LDA run on CdHe2HfF6 [Fm-3m] finished: frequency of the lowest Γ-point optical mode (negative values denote imaginary frequencies) = -38.85 1/cm
PET-MAD-S 1.6 (machine-learned potential) run on KAuF6 [R-3m] finished: frequency of the lowest Γ-point optical mode (negative values denote imaginary frequencies) = -74.52 1/cm
PBEsol run on ScMn2Si2 [I4/mmm], at the lattice parameters of DyMn2Si2 finished: frequency of the lowest Γ-point optical mode (negative values denote imaginary frequencies) = 160.8 1/cm
r²SCAN run on Cd4HgS3Se2 [Imm2] finished: frequency of the lowest Γ-point optical mode (negative values denote imaginary frequencies) = 25.27 1/cm, mean phonon thermal conductivity κph at a temperature of 300 K = 1.971 W/m·K, direction-averaged lattice contribution to the thermal conductivity at 300 K with every element isotopically pure = 1.987 W/m·K
HSE06 run on CdLaYAl [F-43m], on the lattice of MgLaYAl finished: frequency of the lowest Γ-point optical mode (negative values denote imaginary frequencies) = 104.1 1/cm
PET-OMat-S (machine-learned potential) run on Ga4Al2N3As3 [P-4m2] finished: frequency of the lowest Γ-point optical mode (negative values denote imaginary frequencies) = 56.27 1/cm
LDA run on aluminum antimonide (AlSb) [P6_3/mmc], biaxial ε∥ = +2%, (0001) plane finished: frequency of the lowest Γ-point optical mode (negative values denote imaginary frequencies) = 107.6 1/cm
PBEsol run on CdZn3Se3Te [Pmm2], -1.2% axial strain in the [010] direction finished: frequency of the lowest Γ-point optical mode (negative values denote imaginary frequencies) = 43.71 1/cm
HSE06 run on YNiHgGe2 [I-4m2], +0.75% biaxial strain in the (001) plane finished: frequency of the lowest Γ-point optical mode (negative values denote imaginary frequencies) = 25.80 1/cm
PBEsol run on Ca2Zn3S5 [R3m] finished: frequency of the lowest Γ-point optical mode (negative values denote imaginary frequencies) = -36.96 1/cm, orientationally averaged electronic relative permittivity εr,∞ = 5.195, direction-averaged n(0) = 2.279
HSE06 run on AuInPd2 [Pmm2] finished: frequency of the lowest Γ-point optical mode (negative values denote imaginary frequencies) = 70.65 1/cm
PBEsol run on TiNbMg [Imm2] finished: frequency of the lowest Γ-point optical mode (negative values denote imaginary frequencies) = 178.9 1/cm, electron-phonon coupling strength λ = 0.328, electronic mean free path ℓ at 300 K = 6.839 nm
r²SCAN run on CsRbNa2Ti2O6 [Amm2], +3.6% [100] uniaxial strain, lateral dimensions fixed finished: frequency of the lowest Γ-point optical mode (negative values denote imaginary frequencies) = 45.31 1/cm, orientationally averaged electronic relative permittivity εr,∞ = 3.292, direction-averaged n(0) = 1.814
r²SCAN run on Ir4PdPt3 [I4/mmm] finished: frequency of the lowest Γ-point optical mode (negative values denote imaginary frequencies) = 72.19 1/cm
PBEsol run on Zn2Ga2Sn2BiSb5 [C2] finished: frequency of the lowest Γ-point optical mode (negative values denote imaginary frequencies) = 33.60 1/cm
r²SCAN run on LiRu2Si [Fm-3m] finished: frequency of the lowest Γ-point optical mode (negative values denote imaginary frequencies) = 185.6 1/cm
r²SCAN run on Na4Br2IClF4 [Amm2] finished: frequency of the lowest Γ-point optical mode (negative values denote imaginary frequencies) = 37.90 1/cm, orientationally averaged electronic relative permittivity εr,∞ = 2.589, direction-averaged n(0) = 1.609
BEEF-vdW run on beta-krypton difluoride, under 2 GPa pressure finished: frequency of the lowest Γ-point optical mode (negative values denote imaginary frequencies) = 37.84 1/cm
r²SCAN run on Zr6ScGa2C3 [C2/m] finished: frequency of the lowest Γ-point optical mode (negative values denote imaginary frequencies) = -96.37 1/cm
HSE06+D3(BJ) run on Ca3Sb2S4Te2 [R-3m], biaxial ε∥ = +0.75%, (0001) plane finished: frequency of the lowest Γ-point optical mode (negative values denote imaginary frequencies) = 29.58 1/cm
r²SCAN run on SrMgO2 [P3_121] finished: frequency of the lowest Γ-point optical mode (negative values denote imaginary frequencies) = 63.75 1/cm, orientationally averaged electronic relative permittivity εr,∞ = 3.128, direction-averaged n(0) = 1.769, ne − no = 0.010
GAM run on chalcopyrite silver indium selenide finished: frequency of the lowest Γ-point optical mode (negative values denote imaginary frequencies) = 31.34 1/cm
MACE-MPA-0 (machine-learned potential) run on Ti2AuC [R-3m] finished: frequency of the lowest Γ-point optical mode (negative values denote imaginary frequencies) = 66.96 1/cm
PBEsol run on PtAgCu2 [Fm-3m] finished: frequency of the lowest Γ-point optical mode (negative values denote imaginary frequencies) = 130.4 1/cm
PET-OMat-S (machine-learned potential) run on Zr2AuAg [P4/mmm] finished: frequency of the lowest Γ-point optical mode (negative values denote imaginary frequencies) = 79.49 1/cm
r²SCAN run on InGa2Sb3 [Imm2] finished: frequency of the lowest Γ-point optical mode (negative values denote imaginary frequencies) = 47.87 1/cm, mean phonon thermal conductivity κph at a temperature of 300 K = 15.90 W/m·K, direction-averaged lattice contribution to the thermal conductivity at 300 K with every element isotopically pure = 16.08 W/m·K
SevenNet-l3i5 (machine-learned potential) run on VCr2 [Fd-3m], on the lattice of NbCr2 finished: frequency of the lowest Γ-point optical mode (negative values denote imaginary frequencies) = 133.9 1/cm
PBEsol run on Mg3Zn2STe4 [Cm], at the lattice parameters of Cd3Zn2STe4 finished: frequency of the lowest Γ-point optical mode (negative values denote imaginary frequencies) = 42.29 1/cm
PBEsol run on YHf2TaO8 [I-4m2] finished: frequency of the lowest Γ-point optical mode (negative values denote imaginary frequencies) = -84.11 1/cm, orientationally averaged electronic relative permittivity εr,∞ = 4.870, direction-averaged n(0) = 2.207, ne − no = 0.140
r²SCAN run on LaYV2O8 [I-4m2] finished: frequency of the lowest Γ-point optical mode (negative values denote imaginary frequencies) = 80.63 1/cm, orientationally averaged electronic relative permittivity εr,∞ = 3.953, direction-averaged n(0) = 1.988, ne − no = 0.196
r²SCAN run on Al2BP2As [I-4m2], +2% axial strain in the [100] direction finished: frequency of the lowest Γ-point optical mode (negative values denote imaginary frequencies) = 107.9 1/cm, mean phonon thermal conductivity κph at a temperature of 300 K = 27.00 W/m·K, in-plane (⊥ c) lattice thermal conductivity at 300 K = 31.47 W/m·K, direction-averaged lattice contribution to the thermal conductivity at 300 K with every element isotopically pure = 27.12 W/m·K
HSE06 run on inverse Heusler Fe2CoSi [F-43m], +1.5% biaxial strain in the (001) plane (remark: doubtful: the run may have ended in a false, metastable or unconverged electronic or spin state) finished: frequency of the lowest Γ-point optical mode (negative values denote imaginary frequencies) = -501.4 1/cm